Computed values

Within one-shot HSE06 on r2SCAN+rVV10 orbitals and geometries, a free-standing (0001) film of 5 cation layers cut from layered hexagonal (P63/mmc) GaN (indexed with a = 3.3 Å, b = 3.3 Å, c = 4.7 Å, no adsorbates) (remark: not checked against measurements; the k-mesh can miss a band edge) is found to have a depth of the bulk conduction band minimum below the mean vacuum level of the two faces of 2.83 eV. Within DFT-r2SCAN, Au diffusion via vacancies in Ti$_{5}$Si$_{3}$ (No. 193) (occupying the Ti lattice site, associated with a missing Ti atom) is found to have a magnetic moment of Au at the transition state of 0.0 μB, a relaxation volume at the saddle point of 3.9 Å3, a shortest Au–Si separation in the transition-state geometry of 2.55 Å and a shortest Au–Ti separation in the transition-state geometry of 2.81 Å. Within LAK on r2SCAN geometries, an O atom (neighbours Ga at 1.83 Å (which has 4 O), Ga at 1.85 Å (4 O), Zn at 1.98 Å (5 O); 3.2 Å from the defect) at an O vacancy holding one H (charge +1; as H on metal; the missing O was bonded to 2 In and 2 Zn; nearest metals Zn at 2.0 Å, Zn at 2.0 Å, In at 2.1 Å, Zn at 3.2 Å and Ga at 3.3 Å) in amorphous InGaZnO4 (cooled at 270 K/ps) (remark: such values missed their lab check; a learned potential made the glass; includes a lasting rearrangement of the glass) is found to have a ¹⁷O NMR quadrupolar coupling parameter C_Q of 4.03 MHz and a quadrupole asymmetry parameter η of 0.70. Within RPBE//rev-vdW-DF2, the reaction H2* → 2 H* on Rh(111) precovered with 11.9 O per nm² (1.01 nm² cell) (remark: the reactant is unbound in this method, so this means little) is found to have an E$_{a}$ from the adsorbed reactant of 0.21 eV. the splitting of surface-bound SiHI into surface-bound SiH and one iodine adatom on the nickel/silicon-terminated (010) face of NiSi (b the shortest axis, c the longest) was studied in RPBE//rev-vdW-DF2, where its E$_{a}$ from the adsorbed reactant equals 0.21 eV. The reaction O-[C4H12NSi]* + Ru(EtCp)2 → O-Ru(EtCp)* + [C4H12NSi]EtCp (Ru(EtCp)2 = bis(ethylcyclopentadienyl)ruthenium) at a full inhibitor layer of bis(dimethylamino)dimethylsilane (bound by SiMe2(NMe2)2 + H* → SiC4H12N* + C2H7N; 2.1 per nm²), less one molecule per cell, on amorphous SiO$_{2}$ with 4.1 OH/nm² (1.45 nm² surface unit cell) was studied in rev-vdW-DF2//r2SCAN+rVV10 (remark: not checked against measurements; one patch of a glass that a learned potential made; the reference layer relaxed to a lower form; the slab has a lower form), where its reaction energy to the adsorbed products, relative to the separated reactants equals 2.35 eV and its overall energy change of reaction from isolated reactants to isolated products equals 3.45 eV. the dissociation of an isolated GaFCl$_{2}$ molecule into GaFCl and Cl⁻ upon capture of a free electron was studied in B2GP-PLYP-D3(BJ)//ωB97X-D3(BJ) (remark: not checked against measurements), where its thermochemical threshold E$_{th}$(0 K) equals 0.58 eV. Within PBE0-D3(BJ)//ωB97X-D3(BJ), PF$_{3}$⁻ formation via the gas-phase ion-pair process Fe(PF$_{3}$) + e → PF$_{3}$⁻ + Fe⁺ + e (remark: not checked against measurements; a ground state's spin is unsure) is found to have a thermochemical threshold E$_{th}$(0 K) of 8.14 eV. Within transition-state theory on r2SCAN+rVV10, the reaction [C4H7O2]* + HfCp(NMe2)3 → NMe2* + [C4H7O2]Hf(C5H5)(NMe2)2* (HfCp(NMe2)3 = (cyclopentadienyl)tris(dimethylamido)hafnium) at a full inhibitor layer of butanoic acid (bound by nPrCOOH → C4H7O2* + ½ H2; 6.3 per nm²), less one molecule per cell, on bare ruthenium(0001) (surface cell area 1.57 nm², p = 10 Pa) (remark: not checked against measurements; a structure isn't fully relaxed; a surface atom is drawn up, over an unknown barrier; from a constrained structure, not a true saddle; with estimated vibrations) is found to have a log₁₀ of the Arrhenius prefactor for the surface reaction starting from the adsorbed state, in s⁻¹, at 250 °C of 8.4 and a log10 of the surface reaction rate constant relative to the adsorbed state, k in s⁻¹, T = 250 °C of -55.1. GaN (wurtzite), Y content 25% of cation sites (zero external stress, single Ga$_{36}$Y$_{12}$N$_{48}$ SQS cell, concerted ferroelectric switching via layered hexagonal geometry) was studied in r2SCAN+rVV10, where its half of the polarisation reversal 2P_s along the c-axis equals 113.0 μC cm⁻², its mean anion displacement relative to the cations equals 1.197 Å and its average effective charge carried by an anion during switching equals -3.00 e. the aqueous cleavage of the Ge-H bond of GeH(GeH3)2-H (a cluster model of germanium) by OH⁻ with N(CH3)4⁺ (extra explicit H2O: 3, etchant: 1 mol/L, preassociated, pathway: direct, no adduct) was studied in ωB97M-V/SMD//B3LYP-D4 (remark: this method missed its lab check; no saddle was found, so a constrained structure stands in for it), where its electronic energy of the first transition state relative to the separated reactants (Ge-O forms and Ge-H breaks) equals 64.5 kJ/mol. Ruddlesden-Popper Sr5Ti4O13 ((001) film at -2% biaxial strain, space group Ccce, the ideal Ruddlesden-Popper cell's axes a ≤ b) was studied in r2SCAN+rVV10 (remark: this method missed its lab check; r2SCAN+rVV10 missed a lab check of how strain shifts anatase's soft mode), where its frequency of the soft mode polarized along a equals 137 cm⁻¹, its frequency of the soft mode polarized along b equals 137 cm⁻¹, its soft-mode wavenumber along c equals 178 cm⁻¹, its fraction of the a-axis ionic permittivity due to the soft mode equals 0.17, its proportion of the ionic dielectric response along b arising from the soft phonon equals 0.17 and its ratio of the soft-mode dielectric strength to the ionic permittivity along c equals 0.76. Within rev-vdW-DF2, Al(CH$_{3}$)Cl$_{2}$* dissociation to Al(CH$_{3}$)Cl* + Cl* at the (321) surface of molybdenum (remark: the saddle is mainly another motion than the bond's breaking; further bonds break past the saddle) is found to have a r(Al···Cl) of the scissile bond in the transition structure of 2.54 Å, a magnitude of the TS imaginary frequency with the slab atoms held fixed of 31 cm⁻¹, a transition-state net Bader charge of the adsorbate of -0.51 e and a ΔZPE‡ (forward) of 0.00 eV. Within DD-r2SCAN, the $\mathrm{Y_{Si}}$ defect in beta-Si$_{3}$N$_{4}$ (minimum-energy configuration at every charge state) (remark: not checked against measurements) is found to have a lowest eigenvalue of the elastic dipole tensor in charge state -1, with the Fermi level at the VBM (positive for lattice expansion) of 21.0 eV, an intermediate principal value of the force dipole tensor (elastic dipole, positive for dilation of the crystal) in the -1 charge state, E$_{F}$ at the valence band top of 31.4 eV and a maximum eigenvalue of the elastic dipole tensor P$_{ij}$ for q = -1 and E$_{F}$ = E$_{VBM}$ (positive = expansive) of 35.5 eV. interstitial F at the Σ7 (321)[-111] symmetric tilt grain boundary in CsCl-type RuAl (boundary loaded with 1.0 solute atoms per nm²) was studied in r2SCAN + Landauer transport (remark: this method missed its lab check on pure metals' clean boundaries; may not be converged), where its solute-induced increase in specific grain boundary resistance equals -0.060 fΩ m², its ASR (area-specific resistance) equals 1.06 fΩ m², its average electron reflection coefficient equals 59.1 % and its G/A (Landauer) equals 0.5584 ×10¹⁵ S/m². Within B3LYP-D4/C-PCM with no outer waters, aqueous [Pb(NH3)2(OH)(H2O)]⁺ (distorted seesaw, singlet) is found to have a shortest bond length from Pb to ammonia of 2.501 Å, a longest bond length from Pb to ammonia of 2.545 Å, a Pb–O(hydroxo) bond length of 2.244 Å and a Pb–OH₂ distance of 2.817 Å. The $\mathrm{Bi_{Si}}$ defect in Si (minimum-energy configuration at every charge state) was studied in DFT-HSE06, where its transition level ε(+1/0) measured from the VBM equals 1.12 eV, its pressure coefficient of ε(+1/0) − E$_{V}$ equals -13 meV/GPa and its shift per unit pressure of the (+1/0) trap depth measured from the conduction band edge, E$_{C}$ − E$_{T}$ equals -5 meV/GPa. Experiment gives Si (Fd-3m) a defect level below the conduction band of 70.6 meV (for Bi, donor, ground state A1). gaseous ZnH(OMe) (name: hydrido(methoxo)zinc) was studied in ωB97X-D3(BJ), where its Hirshfeld charge on Zn equals 0.50 e, its q$_{Hirshfeld}$(terminal H on central Zn) equals -0.14 e and its Hirshfeld charge on the methoxy ligand equals -0.35 e. gaseous SnH2I⁻ (singlet, anion of: dihydridoiodotin) was studied in ωB97X-D3(BJ), where its Hirshfeld charge on Sn equals -0.19 e, its Hirshfeld net atomic charge on each hydrogen equals -0.18 e and its Hirshfeld charge on I equals -0.45 e. gaseous InF3(thf)⁺ (doublet, rearranged, cation of: trifluoro(tetrahydrofuran)indium) was studied in ωB97X-D3(BJ), where its zero-point vibrational energy equals 3.281 eV. Pd on Zr's site in ZrO2 (Pca21) was studied in DFT-HSE06 (remark: less sure for a partly filled d or f shell; a charge may not be stable; the carriers may be the host's own; the host's gap may be too narrow), where its transition level ε(+2/+1) measured from the VBM equals 0.80 eV and its transition level ε(+2/+1) measured down from the CBM equals 4.73 eV. An O atom (of a hydroxyl; neighbours Zn at 2.02 Å (which has 4 O), Zn at 2.05 Å (5 O); H at 0.971 Å; 0.97 Å from the defect) at an O vacancy holding two H (charge +2; as one H on metal and a hydroxyl; the missing O was bonded to 1 Ga and 3 Zn; nearest metals Ga at 1.9 Å, Zn at 1.9 Å, Zn at 2.1 Å, Zn at 2.8 Å and Zn at 3.3 Å) in gallium zinc oxide (amorphous, 1 Ga per 2 Zn) was studied in DFT-r2SCAN (remark: such values missed their lab check; a learned potential made the glass), where its ¹⁷O NMR quadrupolar coupling parameter C_Q equals -6.32 MHz and its quadrupole asymmetry parameter η equals 0.22. The reaction Si2H6 → SiH2(SiH3)* + H* (opening one of the surface's Si-Ge bonds) on Si0.5Ge0.5(100)-(2×1), with one H on each dimer atom (1.22 nm² cell) was studied in optB88-vdW//r2SCAN+rVV10 (remark: not checked against measurements; one random arrangement of the alloy), where its reaction energy to the adsorbed products, relative to the separated reactants equals -0.49 eV. the gas-phase dissociative electron attachment e⁻ + Te(NMe2) → Te⁻ + NMe2 was studied in CCSD(T)//ωB97X-D3(BJ) (remark: not checked against measurements), where its thermochemical threshold E$_{th}$(0 K) equals -0.02 eV.